Crystal; System; Method; Remark; Result
W(110) with no preadsorbed species; "band of the Mo-C stretch of C bonded to Mo and O (mixed with the skeletal bend at C bonded to Mo and O; 2 modes per cell) at the reacting site after the step Mo(CO)6 → Mo(CO)5* + CO*, 1.1 nm² surface cell"; r2SCAN+rVV10; "such values missed their lab check in r2SCAN+rVV10; the product may have lower forms"; "harmonic wavenumber of the band's lowest mode 413 cm-1; harmonic wavenumber of the band's highest mode 440 cm-1"
α-cristobalite SiO2(101) with 4.9 single silanols per nm²; "band of the Si-O stretch of OH bonded to Si (mixed with the bend of OH bonded to Si; motion of the slab's own bonds; 5 modes per cell) at the reacting site before the step O-H* + SiH3(NiPr2) → O-SiH3* + HNiPr2, 1.6 nm² cell"; r2SCAN+rVV10; such values missed their lab check in r2SCAN+rVV10; "harmonic wavenumber of the band's lowest mode 891 cm-1; harmonic wavenumber of the band's highest mode 957 cm-1"
hydroxylated α-Al2O3(0001), with 15.3 bridging OH per nm²; band of the umbrella of CH3 bonded to Si (3 modes per cell) at the reacting site before the step O-SiMe3* + AlMe3 → O-AlMe2* + SiMe4 (earlier: SiMe3(NMe2) binds at O-H and loses NMe2 as HNMe2), 1.4 nm² cell; r2SCAN+rVV10; such values missed their lab check in r2SCAN+rVV10; "harmonic wavenumber of the band's lowest mode 1237 cm-1; harmonic wavenumber of the band's highest mode 1257 cm-1; harmonic wavenumber (as seen by a field normal to the surface) 1255 cm-1; harmonic wavenumber (as seen by a field parallel to the surface) 1242 cm-1"
bare Rh(111); band of the antisymmetric C-H stretch of CH3 bonded to Al and Rh (2 modes per cell) at the reacting site before the step Cl* + AlMe2* → AlMe2Cl (earlier: AlMe2Cl monomer dissociates at its bond to Cl), 1.0 nm² cell; r2SCAN+rVV10; such values missed their lab check in r2SCAN+rVV10; "harmonic wavenumber of the band's lowest mode 3012 cm-1; harmonic wavenumber of the band's highest mode 3044 cm-1"
Ru(0001) surface with a (2×2) overlayer of O in hcp hollows at 0.25 ML coverage; "band of the antisymmetric C-H stretch of CH3 bonded to C (mixed with the antisymmetric C-H stretch of CH2 bonded to C and Zn; the lower in wavenumber of 2 such; 3 modes per cell) at the reacting site after the step ZnEt2 → ZnEt* + Et*, 1.0 nm² surface cell"; r2SCAN+rVV10; "such values missed their lab check in r2SCAN+rVV10; the product may have lower forms"; "harmonic wavenumber of the band's lowest mode 3048 cm-1; harmonic wavenumber of the band's highest mode 3074 cm-1"
H-terminated Ge(100)-(2×1) (one H per dimer atom); "band of the antisymmetric deformation of CH3 bonded to N (mixed with the antisymmetric deformation of CH3 bonded to C; 2 modes per cell) at the reacting site after the step Ge-H* + Hf(NEtMe)4 → Ge-NEtMe* + HfH(NEtMe)3, 1.3 nm² surface cell"; r2SCAN+rVV10; the product may have lower forms; "harmonic wavenumber of the band's lowest mode 1465 cm-1; harmonic wavenumber of the band's highest mode 1495 cm-1"
amorphous Si₃N₄ with 4.3 NH₂/nm² and 4.3 NH/nm²; "band of the Si-N stretch of NH2 bonded to Si (mixed with the motion of the slab's own bonds; the higher in wavenumber of 2 such; 2 modes per cell) at the reacting site after the step N-H* + SiMe3(NMe2) → N-SiMe3* + HNMe2, 1.2 nm² surface cell"; r2SCAN+rVV10; "such values missed their lab check in r2SCAN+rVV10; one small patch, and a learned potential made the glass; the product may have lower forms"; "harmonic wavenumber of the band's lowest mode 850 cm-1; harmonic wavenumber of the band's highest mode 862 cm-1"
silicon (100)-(2×1) surface with one OH group and one hydrogen atom per dimer and the groups lined up on one side of the row; "band of the bend of OH bonded to Si (mixed with the Si-O stretch of OH bonded to Si; motion of the slab's own bonds; 4 modes per cell), 1.2 nm² surface cell"; r2SCAN+rVV10; -; "harmonic wavenumber of the band's lowest mode 890 cm-1; harmonic wavenumber of the band's highest mode 915 cm-1"
Al(111) with no preadsorbed species; band of the antisymmetric C-H stretch of CH3 bonded to Al (2 modes per cell) at the reacting site after the step SiMe3* → SiMe2* + Me* (earlier: SiMe3(NMe2) dissociates at its bond to NMe2), 1.1 nm² surface cell; r2SCAN+rVV10; "such values missed their lab check in r2SCAN+rVV10; the product may have lower forms"; "harmonic wavenumber of the band's lowest mode 3060 cm-1; harmonic wavenumber of the band's highest mode 3078 cm-1"